First-principles data

Calculations on an O atom (bonded to 3 In and 1 Zn at 2.05 to 2.45 Å) in amorphous InGaZnO4 (cooled at 270 K/ps) (defect-free, quenched sample 6) with HSE06 on r²SCAN geometries (remark: such values missed their lab check; a learned potential made the glass) yield a quadrupole coupling C_Q of ¹⁷O of 2.50 MHz.